DFT results

Task: estimate the HSE06 result for Tl2Cu2ZrS4 [P-1].
Answer: computed largest energy gap near the Fermi level 1.191 eV and computed highest occupied to lowest unoccupied eigenvalue gap 1.191 eV

Task: estimate the MGGAC result for La2NbO8Ta [P2, no. 3].
Answer: computed largest energy gap near the Fermi level 4.127 eV and computed highest occupied to lowest unoccupied eigenvalue gap 4.127 eV